DFT results

According to optB86b-vdW on r²SCAN geometries, dissolved Al in Pd2Si (P-62m) (rich limits set by the pure elements or spontaneous vacancies, ignoring other compounds) (remark: not checked against measurements; this route is in doubt) has a Q_int (equilibrium, Pd-rich, from the most stable site) of 5.15 eV and a Q_int (equilibrium, Si-rich, from the most stable site) of 3.32 eV.
According to optB86b-vdW on r²SCAN geometries, molybdenum impurity atoms dissolved in dinickel silicide (Ni2Si) (Pnma) (rich limits from the elemental reference phases or the onset of spontaneous vacancy formation, neglecting secondary compound phases) (remark: not checked against measurements; this route is in doubt) has a Q_int (equilibrium, Ni-rich, from the most stable site) of 4.61 eV and a Q_int (equilibrium, Si-rich, from the most stable site) of 5.42 eV.
According to r2SCAN, gold impurity atoms dissolved in titanium monosilicide (TiSi) (Pnma) (rich limits from the elemental reference phases or the onset of spontaneous vacancy formation, neglecting secondary compound phases) (remark: not checked against measurements) has a Q_int (equilibrium, Ti-rich, from the most stable site) of 6.53 eV and a Q_int (equilibrium, Si-rich, from the most stable site) of 4.92 eV.
According to RPBE on r²SCAN geometries, vanadium impurity atoms dissolved in dititanium nitride (Ti2N) (P42/mnm) (rich limits from the elemental reference phases or the onset of spontaneous vacancy formation, neglecting secondary compound phases) (remark: not checked against measurements) has a Q_int (equilibrium, Ti-rich, from the most stable site) of 4.34 eV and a Q_int (equilibrium, N-rich, from the most stable site) of 6.12 eV.